DFT results

We ran hybrid DFT (HSE06) on La2NbO5 in #87 and found that its calculated maximum bandgap in the neighbourhood of the Fermi energy is 2.566 eV and its calculated energy gap between occupied and unoccupied states is 2.566 eV. When CaScHf2N4(110) surface in #74 (6.9 Å thick) is calculated with hybrid DFT (HSE06), the workfunction is 1.9 eV. When BaPt2As2 in #139 is calculated with hybrid DFT (HSE06), the mean density of states in a window of roughly ±0.4 eV centred on E_F is 0.307 states/eV per atom. We ran DFT (PBEsol) on Co2AlSi2(10-10) surface in #164 (10.1 Å thick) and found that its calculated band gap E_g is 0.0 eV.